Computed values

crystal  symmetry  system  method  remark  result
mercury beryllium sulfide (HgBeS₂)  I4̄2d, #122  S-on-Hg antisite defect (SHg), in the growth limit that most favours this defect  r²SCAN with HSE06 band edges  -  formation energy for E_F in the middle of the band gap 1.66 eV
rock-salt RbF  Fm-3m  (210) surface, ending in half a plane of RbF over RbF, from the bulk band edges  r²SCAN  -  electron affinity χ -0.17 eV
Mg₄ZrAg intermetallic  P4/mmm, #123  (101) slab, outermost layer Mg, subsurface Mg and ZrAg  r²SCAN  -  E_vac − E_F 3.74 eV
yttrium aluminum oxide (Y₃AlO₆)  Cmc2₁, #36  vacancy on the O sublattice (VO), site 8b, x/a = 0.16, y/b = 0.02, z/c = 0.27  HSE06  -  (-/2-) double acceptor level above the valence band 5.93 eV; (-/2-) double acceptor level below the conduction band 0.15 eV
Bi₁.₅Cr₀.₅S₃  P1, #1  random mixed crystal  r²SCAN+rVV10  The cell didn't keep the structure that is given, since its atoms moved up to 1.3 Å from their sites, so its values are those of a distorted form  alloy formation energy relative to the end members 48.6 meV per atom; regular-solution interaction parameter 0.647 eV per shared site; total spin moment per atom 0.30 μB/atom; mass density 6.02 g/cc; volume expansion relative to Vegard's rule 1.9 %
α-germanium monosulfide  -  F substitutional on S (FS), in the growth limit that most favours this defect  r²SCAN+rVV10 with HSE06 band edges  -  formation energy at the VBM for charge state +1 0.42 eV; formation energy at the VBM for charge state 0 1.61 eV; formation energy at the VBM for charge state -1 2.52 eV
lithium yttrium copper phosphide (LiYCu₂P₂)  P3̄m1, #164  (0001) slab, outermost layer half a layer of Li, subsurface Cu  r²SCAN  -  surface energy γ 0.58 J/m²
SrCa2O3  P-3m1  Ca vacancy  r²SCAN with HSE06 band edges  -  ZPL (e⁻ capture at q = -1) 3.56 eV; Franck–Condon relaxation energy on electron trapping by the -1 charge state 0.98 eV; mean energy of the phonons coupled to electron capture by a center of charge -1 48 meV; lower bound to the Huang-Rhys S factor for electron capture at a centre in charge state -1 20.4; classical nonradiative multiphonon (NMP) barrier for electron capture in charge state -1 1.70 eV; vertical emission energy for radiative electron capture by the -1 state 2.58 eV